P-4m2 Si3Ge with 1.9×10²⁰ In atoms/cm³ occupying 1.56% of the Ge positions, ordered alloy, periodically repeated neutral dopants, lattice constants fixed at the undoped r2SCAN values, no SOC / r2SCAN (remark: the same calculation in HSE06 missed its lab check) / calculated change in the band gap on doping (between the host-like band edges): -0.057 eV